crystal; symmetry; functional; result
Te₃I₂; C2/m; r²SCAN+D4; net spin moment 0.00 μB per atom
PuPtPb; F4̄3m; r2SCAN; E_form -0.73 eV/atom
CuVO₃; Cmcm; r2SCAN; "mass density 3.90 g/cm^3; energy above the lowest-energy combination of other phases 71 meV/atom; E_coh 5.26 eV/atom"
YMn₂AsN; Cmcm; r2SCAN; "largest local moment 2.89 μB; net magnetization 0.00 T; abs((N_↑ − N_↓)/(N_↑ + N_↓)) at E_F 0.0 %; E(lowest non-FM order) − E(FM) -262 meV per magnetic atom"
lithium tetrahydrogallate; Pmn2₁; HSE06; calculated minimum direct band gap 5.64 eV
Sr₂Co₂O₅; Pmc2₁; r²SCAN+U; net spin moment 0.00 μB per atom
Cs₆Tl₂Pb₃Sn₄; P1; r2SCAN; V/N 51.3 Å³ per atom
Cs₂CdIBr₃; Cc; r²SCAN+rVV10; calculated E_gap 3.85 eV
Cd₂AsCl₂; P2₁/c; r2SCAN; "mass density 4.71 g/cm^3; energy above the lowest-energy combination of other phases 3 meV/atom; E_coh 2.42 eV/atom"
Y(OH)Se; P3m1; r²SCAN+rVV10; "mass density 5.22 g/cm^3; E_coh 5.22 eV/atom"
Rb₂Co₂O₅; Fdd2; r²SCAN+U; mass density 3.82 g/cm^3
Li2CoI2Cl2; Cmmm; r²SCAN+rVV10; E_form -1.23 eV/atom